Calculated properties

DFT (PBE) predicts that SrCaHf2O6 (strontium calcium hafnium oxide) (#123) has a formation energy from the elements of -3.3 eV/atom.
DFT (PBEsol) predicts that ordered Si0.5Ge0.5 (#156) ((0001)-plane biaxial strain: +2.4%) has an elastic strain energy of 14.16 meV per atom and a mean in-plane stress σ_∥ (positive = tensile) of 4.243 GPa.
DFT (PBE) predicts that the Ni-Cu-Zn compound NiCu4Zn5 (#123) has a mean density of states in a window of roughly ±0.2 eV centred on E_F of 0.336 states/eV per atom.
GFN1-xTB (tight binding) predicts that W3MoSe8 (Pmm2) (+1.5% biaxial strain in the (010) plane) has a harmonic mean of the directional hole effective masses of 0.673 m_e, an elastic strain energy of 5.031 meV per atom and a mean in-plane stress σ_∥ (positive = tensile) of 2.722 GPa.
MACE-MPA-0 (machine-learned potential) predicts that the Fe-Ni-Zn compound Fe3Ni5Zn2 (#123) has a volume per atom of 12 Å3/atom.
PBE+D3(BJ) gives a two-dimensional structure of Bi2Te3 (bismuth(III) telluride) a lowest q = 0 optical phonon frequency ν_opt (minus sign if imaginary) of 39.23 cm^-1.
r2SCAN meta-GGA predicts that HfRu3AlN3 (hafnium ruthenium aluminum nitride) (#187) has a density ρ of 9.727 g/cm^3, a mean NN distance of 2.158 Å, an a-axis length of 3.133 Å, a c-axis lattice parameter of 22.12 Å and an avg. 1NN shell distance (Ru site) of 2.137 Å.
DFT (PBE) gives Ba3SrHf2O8 (barium strontium hafnium oxide) (#38) a theoretical lowest direct band-gap energy E_dir of 3.699 eV.
PET-OMat-S (machine-learned potential) predicts that Hg5S2Se2Te (#44) ([010]–[100] shear strain: +1.5%) has an elastic strain energy of 0.188 meV per atom and a shear stress of 0.127 GPa.
EAM (force field) predicts that CoPtCu (I4mm) has a lowest q = 0 optical phonon frequency ν_opt (minus sign if imaginary) of 121.7 cm^-1.
SevenNet-l3i5 (machine-learned potential) predicts that BiInGa2O6 (bismuth indium gallium oxide) (#148) (ordered R-3 structure with 0% unlike-atom pairs) has an energy relative to the ordered R3 structure of -23.21 meV per atom.
LAK gives Li2TaSbO6 (#146) a theoretical bandgap energy of 4.0 eV.